First-principles data

* orthorhombic ordered Cd0.5Zn0.5Se (Pmc2_1), neutral Cd self-interstitial (Cd_i), pure-element reservoirs, 32-atom supercell: SevenNet-0+D3(BJ) (machine-learned potential) E_f 1.34 eV
* rhombohedral AgAlTe2 (silver aluminium telluride) (R-3m), neutral Li interstitial defect (Li_i), pure-element reservoirs, 28-atom supercell: PBEsol E_f -0.92 eV
* half-Heusler ScNiSb (F-43m), neutral Ni vacancy, 24-atom cell, from the pure elements: r2SCAN+rVV10 (remark: doubtful: it includes the strain energy of another functional's geometry) E_f 1.09 eV
* ordered GeS0.5Se0.5, neutral S antisite on the Se site (S_Se) in a sheet, pure-element reservoirs, 36-atom supercell: PBEsol E_f -0.17 eV
* tetragonal TiSb2 (titanium diantimonide) (I4/mcm), neutral Ti vacancy (V_Ti), Ti-rich limit, 24-atom supercell: PBEsol E_f 2.07 eV
* cobalt blue (CoAl2O4), neutral Al antisite on the Co site (Al_Co), pure-element reservoirs, 28-atom supercell: PBE (remark: doubtful: it includes the strain energy of another functional's geometry) E_f -3.36 eV
* B1 lead(II) selenide, neutral Pb antisite on the Se site (Pb_Se), Pb-rich limit, 32-atom supercell: LDA E_f 1.36 eV
* rhombohedral ordered Rb2S0.5Te0.5 (R-3m), neutral S vacancy (V_S), pure-element reservoirs, 24-atom supercell: SevenNet-0 (machine-learned potential) E_f 1.94 eV
* rhombohedral HfZrCN (R3m), neutral H interstitial defect (H_i), pure-element reservoirs, 28-atom supercell: PBEsol (remark: doubtful: it includes the strain energy of another functional's geometry) E_f 1.22 eV
* trigonal ordered Mg0.5Cd0.25Zn0.25O (P3m1), neutral Li interstitial defect (Li_i), pure-element reservoirs, 32-atom supercell: WC (remark: doubtful: it includes the strain energy of another functional's geometry) E_f -0.88 eV
* Nb2WCN2 (Amm2), neutral W vacancy, 30-atom cell, from the pure elements: MACE-MPA-0 (machine-learned potential) E_f 0.28 eV
* beta-MgCl2 (P-3m1), neutral Mg vacancy, 27-atom cell, Cl-rich: vdW-DF-cx (remark: doubtful: it includes the strain energy of another functional's geometry) E_f 1.32 eV
* tetragonal ordered Sn0.125Si0.375Ge0.5 (P-4m2), neutral Ge antisite on the Sn site (Ge_Sn), pure-element reservoirs, 32-atom supercell: r2SCAN E_f -0.25 eV
* trigonal ordered Hf0.5Ti0.5Se2 (P-3m1), neutral Ti antisite on the Hf site (Ti_Hf), pure-element reservoirs, 24-atom supercell: PBE+D3(BJ) E_f 0.65 eV
* Al3InO6 (R3), neutral Al interstitial, 40-atom cell, from the pure elements: r2SCAN (remark: doubtful) E_f 5.90 eV
* tetragonal K2PdCl4 (potassium palladium(II) chloride) (P4/mmm), neutral Pd vacancy (V_Pd), (001) biaxial strain ε = +0.75%, 28-atom cell, relative to the pure elements: r2SCAN (remark: doubtful: it includes the strain energy of another functional's geometry) E_f 3.97 eV
* luzonite-type Ga3InP4 (P-43m), neutral O interstitial, 32-atom cell, from the pure elements: PBEsol E_f -1.35 eV
* hexagonal FePd (iron palladium) (P6_3/mmc), neutral Pd vacancy (V_Pd), Fe-rich limit, 36-atom supercell: PBEsol E_f 2.04 eV
* orthorhombic TaW3S8 (Pmm2), neutral S vacancy (V_S) (site 4 of 4), pure-element reservoirs, 24-atom supercell: PBE+D3(BJ) E_f 3.67 eV
* HfZrN2 (P-3m1), neutral N vacancy (next to 6 Hf), 32-atom cell, from the pure elements: SevenNet-l3i5 (machine-learned potential) E_f 3.06 eV
* willemite-II trisilicon tetranitride, neutral Si vacancy (V_Si), Si-rich limit, 28-atom supercell: PBE (remark: doubtful: it includes the strain energy of another functional's geometry) E_f 9.85 eV
* tetragonal In3As2Sb (I-4m2), neutral As self-interstitial (As_i), pure-element reservoirs, 30-atom supercell: PET-OMAD-S (machine-learned potential) E_f 2.04 eV
* tetragonal Cu2ZnSnS4 (copper zinc tin sulfide) (I-4), neutral Cu vacancy (V_Cu) (site 2 of 2), pure-element reservoirs, 32-atom supercell: PBEsol E_f 0.85 eV
* laurite (ruthenium disulphide), neutral S vacancy (V_S), Ru-rich limit, 24-atom supercell: PBEsol E_f 2.94 eV
* monoclinic MgCdZnO3 (Cm), neutral Cd vacancy (V_Cd) (site 1 of 2), pure-element reservoirs, 36-atom supercell: PBE E_f 4.33 eV
* monoclinic MgZn2O3 (Cm), neutral O vacancy (V_O) (site 4 of 6), pure-element reservoirs, 36-atom supercell: PBE E_f 3.72 eV
* orthorhombic PtPd5Si3 (Amm2), neutral Pt antisite on the Si site (Pt_Si) (next to 7 Pd and 2 Pt), pure-element reservoirs, 36-atom supercell: r2SCAN E_f 3.64 eV
* hexagonal ScTaC2 (P6_3/mmc), neutral C vacancy (V_C), pure-element reservoirs, 32-atom supercell: PBEsol E_f 0.45 eV
* IrCo3 (P-6m2), neutral Co vacancy (next to 12 Co), 36-atom cell, Co-rich: MACE-MPA-0 (machine-learned potential) E_f 2.00 eV
* Zr2CN (P4/mmm), neutral Zr vacancy (next to 2 C and 4 N), 32-atom cell, from the pure elements: PBEsol E_f 5.59 eV
* orthorhombic TiNbAl6 (Cmmm), neutral Al vacancy (V_Al) (site 2 of 3), pure-element reservoirs, 48-atom supercell: PET-MAD-S 1.6 (machine-learned potential) E_f 2.36 eV
* trigonal ordered AlAs0.5Sb0.5 (P3m1), neutral As vacancy (V_As) (site 3 of 3), pure-element reservoirs, 48-atom supercell: PBEsol+D3(BJ) (remark: doubtful: it includes the strain energy of another functional's geometry) E_f 3.45 eV